AlN, sodium at the aluminum position, charge +1, spin 3/2, about C3v symmetry, nucleus: N with 3 Al at 1.88 to 1.91 Å and 1 Na at 2.19 Å, with the most spin, mean of 3 alike by PBEsol on HSE06 geometries -> ¹⁴N isotropic hyperfine coupling constant 4.16 MHz, ¹⁴N anisotropic hyperfine constant b (A∥ = a + 2b) 8.94 MHz, e²Qq/h (¹⁴N) 3.82 MHz, site spin magnetisation (Voronoi-cell integration) 0.580 electrons
GaN, mercury at the gallium position, charge +1, spin 1, about Cs symmetry, nucleus: N with 3 Ga at 1.95 to 1.96 Å and 1 Hg at 2.29 Å, with the most spin, mean of 2 alike by r2SCAN on HSE06 geometries (remark: in a test radical the isotropic part was over 25% off the all-electron value) -> ¹⁴N isotropic hyperfine coupling constant 15.6 MHz, ¹⁴N anisotropic hyperfine constant b (A∥ = a + 2b) 10.3 MHz
hafnon (HfSiO4), pair made of nitrogen at the oxygen position and titanium at the hafnium position, charge 0, spin 1/2, about Cs symmetry, nucleus: N with 1 Si at 1.73 Å, 1 Ti at 2.06 Å and 1 Hf at 2.31 Å, part of the defect and with the most spin by HSE -> ¹⁴N isotropic hyperfine coupling constant 26.3 MHz, ¹⁴N anisotropic hyperfine constant b (A∥ = a + 2b) 38.6 MHz, e²Qq/h (¹⁴N) 5.62 MHz, ηQ 0.40, site spin magnetisation (Voronoi-cell integration) 0.875 electrons, Ns↑ − Ns↓ in the atom's PAW sphere 0.020 electrons
monoclinic HfO2, pair made of nitrogen at the oxygen position and tantalum at the hafnium position, charge -1, spin 1/2, on the O site with 4 Hf at a mean 2.20 Å, about C1 symmetry, nucleus: N with 3 Hf at 2.11 to 2.16 Å and 1 Ta at 2.12 Å, part of the defect, 2.12 Å from the atom with the most spin by DD-PBE0 on HSE06 geometries -> ¹⁴N isotropic hyperfine coupling constant -1.95 MHz, ¹⁴N anisotropic hyperfine constant b (A∥ = a + 2b) 1.28 MHz, e²Qq/h (¹⁴N) -0.72 MHz, site spin magnetisation (Voronoi-cell integration) 0.028 electrons
ZrSiO4 (I41/amd), F on O's site next to N on O's site, charge +1, spin 1/2, about Cs symmetry, nucleus: N with 1 Si at 1.74 Å and 2 Zr at 2.22 to 2.30 Å, part of the defect and with the most spin by DD-PBE0 on HSE06 geometries -> ¹⁴N isotropic hyperfine coupling constant 23.1 MHz, ¹⁴N anisotropic hyperfine constant b (A∥ = a + 2b) 39.0 MHz, e²Qq/h (¹⁴N) 5.69 MHz, site spin magnetisation (Voronoi-cell integration) 0.875 electrons
anatase (TiO2), pair made of nitrogen at the oxygen position and yttrium at the titanium position, charge -1, spin 1/2, about C2v symmetry, nucleus: N with 2 Ti at 1.97 Å and 1 Y at 2.34 Å, part of the defect and with the most spin by HSE (remark: this charge is never the stable one) -> ¹⁴N isotropic hyperfine coupling constant 19.3 MHz, ¹⁴N anisotropic hyperfine constant b (A∥ = a + 2b) 36.4 MHz, e²Qq/h (¹⁴N) 5.73 MHz, ηQ 0.09, site spin magnetisation (Voronoi-cell integration) 0.863 electrons, Ns↑ − Ns↓ in the atom's PAW sphere 0.018 electrons
sinoite (Si2N2O), pair made of nitrogen on the oxygen site and oxygen on the nitrogen site, charge -1, spin 1/2, about C1 symmetry, nucleus: N with 2 Si at 1.61 to 1.62 Å, part of the defect, 4.41 Å from the atom with the most spin by r2SCAN on HSE06 geometries (remark: this charge is never the stable one; in a test radical the isotropic part was over 25% off the all-electron value) -> ¹⁴N isotropic hyperfine coupling constant 0.08 MHz, ¹⁴N anisotropic hyperfine constant b (A∥ = a + 2b) 0.16 MHz
cassiterite (SnO2), pair made of aluminum at the tin position and nitrogen at the oxygen position, charge -1, spin 1/2, about C2v symmetry, nucleus: N with 1 Al at 2.03 Å and 2 Sn at 2.11 Å, part of the defect and with the most spin by DD-PBE0 on HSE06 geometries -> ¹⁴N isotropic hyperfine coupling constant 28.1 MHz, ¹⁴N anisotropic hyperfine constant b (A∥ = a + 2b) 41.2 MHz, e²Qq/h (¹⁴N) 4.34 MHz, site spin magnetisation (Voronoi-cell integration) 0.935 electrons
β-Si3N4 (P63/m), Nb on Si's site, charge -1, spin 1, about Cs symmetry, nucleus: N with 2 Si at 1.66 to 1.67 Å and 1 Nb at 2.02 Å, 2.02 Å from the atom with the most spin, mean of 2 alike by DD-PBE0 on HSE06 geometries -> ¹⁴N isotropic hyperfine coupling constant -2.03 MHz, ¹⁴N anisotropic hyperfine constant b (A∥ = a + 2b) 1.23 MHz, e²Qq/h (¹⁴N) 1.32 MHz, site spin magnetisation (Voronoi-cell integration) 0.089 electrons
alpha-Al2O3 (R-3c), Mg on Al's site next to N on O's site, charge +1, spin 1/2, about C1 symmetry, nucleus: N with 1 O at 1.42 Å, 2 Al at 1.93 to 2.06 Å and 1 Mg at 2.15 Å, part of the defect and with the most spin by PBEsol on HSE06 geometries -> ¹⁴N isotropic hyperfine coupling constant 21.0 MHz, ¹⁴N anisotropic hyperfine constant b (A∥ = a + 2b) 34.3 MHz, e²Qq/h (¹⁴N) -6.93 MHz, site spin magnetisation (Voronoi-cell integration) 0.646 electrons
MgO (Fm-3m), N on O's site next to interstitial H, charge +1, spin 1/2, about Cs symmetry, nucleus: N with 1 H at 1.02 Å and 6 Mg at 2.17 to 2.30 Å, part of the defect and with the most spin by DD-PBE0 on HSE06 geometries -> ¹⁴N isotropic hyperfine coupling constant 20.1 MHz, ¹⁴N anisotropic hyperfine constant b (A∥ = a + 2b) 37.4 MHz, e²Qq/h (¹⁴N) -5.73 MHz, site spin magnetisation (Voronoi-cell integration) 0.727 electrons
c-In2O3, pair made of aluminum at the indium position and nitrogen at the oxygen position, charge +2, spin 1/2, on the In site with 6 O at a mean 2.19 Å, about C1 symmetry, nucleus: N with 1 O at 1.37 Å, 1 Al at 1.91 Å and 1 In at 2.53 Å, part of the defect and with the most spin by HSE -> ¹⁴N isotropic hyperfine coupling constant 29.5 MHz, ¹⁴N anisotropic hyperfine constant b (A∥ = a + 2b) 35.8 MHz, e²Qq/h (¹⁴N) -5.99 MHz, ηQ 0.57, site spin magnetisation (Voronoi-cell integration) 0.714 electrons, Ns↑ − Ns↓ in the atom's PAW sphere 0.019 electrons